Simulation summary

supported Cu_2 cluster on SiC(0001) (4H polytype, one terminal H on every top Si site) by r2SCAN+rVV10 (remark: this method missed its lab check; reactions weren't searched for, so a lower one may exist) => energy of the surface-bond-breaking configuration relative to the lowest-energy intact configuration -1.25 eV